DFT results

Crystal & Symmetry & System & experimental value & Functional & Remark & Result \\
\hline
ordered VCoSn$_{0.25}$Si$_{0.75}$ & #215 & - & - & GGA-PBE & - & n$_{e}$ − n$_{o}$ 0.000 \\
magnesium fluoride & #74 & neutral F-site vacancy (2-fold site), 24-atom simulation cell, F-rich chemical potentials & - & SevenNet-l3i5 (machine-learned potential) & - & defect formation energy 6.47 eV \\
GeBi$_{2}$S$_{2}$Te$_{2}$ & #166 & (10-11) surface, film 10.6 angstroms in thickness & - & r²SCAN & doubtful: it includes the strain energy of another functional's geometry & specific surface energy 0.03 J m-2 \\
PdSeS & P21/c & (001) surface, 11.1 Å film & - & GGA-PBEsol & - & specific surface energy 0.69 J m-2 \\
F2 Lu1 Se2 Y1 & #166 & - & - & PET-MAD-S 1.6 (machine-learned potential) & - & lowest q = 0 optical phonon frequency ν$_{opt}$ (minus sign if imaginary) 45.27 1/cm \\
SnSi$_{2}$O$_{6}$ & #21 & - & - & HSEsol & - & calculated energy band gap 5.08 eV \\
Pd2Au3Ag & C2/m & - & - & GGA-PBEsol & - & formation energy per atom -0.07 eV per atom \\
VTiP$_{2}$S$_{6}$ & #5 & - & - & PBE+D3(BJ) & doubtful & unit-cell edge length a 5.822 angstrom; b lattice parameter 10.09 angstrom; cell length c 6.499 angstrom; crystal density 3.219 g/cc; mean nearest-neighbor separation 2.137 angstrom; angle β between the conventional lattice vectors a and c 107.4 degrees \\
Hf$_{3}$SSe$_{5}$ & #156 & neutral interstitial H, relative to the pure elements, supercell of 36 atoms & - & r²SCAN+D3(BJ) & - & defect formation energy 1.01 eV \\
rock-salt tin(II) telluride & - & (0 0 1) surface, film 6.3 angstroms in thickness & bulk SnTe (Fm-3m): band gap = 0.3 eV (0 K) & HSE & - & calculated smallest direct gap 0.766 eV \\
chalcopyrite LiInSe2 & I-42d & neutral Se-on-Li antisite, 32-atom cell & - & GGA-PBEsol & doubtful & total spin magnetic moment of the cell 0.333 μ_B; max. atomic spin moment m$_{s}$ 0.108 μ_B \\
PtSe2 & - & I substituting for Se in a sheet, 1 in 24 & - & GGA-PBEsol & doubtful & workfunction 4.52 eV \\
ordered Ge$_{1.5}$Si$_{1.5}$N$_{4}$ & #6 & C-on-N substitution (site 6 of 8), 1-in-16 replacement & - & GGA-PBE & - & unit-cell edge length a 7.940 angstrom; b lattice parameter 3.041 angstrom; cell length c 7.920 angstrom; ⟨d⟩ from the doped site to its 3 NNs 1.852 angstrom; change in cell volume per atom 1.100 % \\
LCO & #123 & F-on-O substitution (next to 2 Co and 4 Li), 12.5% F doping & - & GGA-PBE & - & unit-cell edge length a 2.929 angstrom; cell length c 3.915 angstrom; ⟨d⟩ from the doped site to its 6 NNs 2.076 angstrom; change in cell volume per atom 2.391 % \\
Ga$_{2}$NP & #156 & S-on-P substitution, 11.1% S doping, -4.5% biaxial strain in the (0001) plane & - & GGA-PBE & - & density of electronic states g(E) within roughly 0.4 eV on either side of the Fermi level 0.097 states/eV per atom \\
ordered GaTe$_{0.25}$Se$_{0.5}$S$_{0.25}$ & #156 & Hg-on-Ga substitution (site 2 of 4), 1-in-16 replacement & - & PET-OMat-S+D3(BJ) (machine-learned potential) & - & substitution energy E$_{sub}$ 1.00 eV \\